DFT results

Compound; Symmetry; Case; Theory; Remark; Ionization potential [eV]
BiSbSeTe2; No. 160; atomically thin sheet, 2 layers thick; LAK; doubtful; 4.9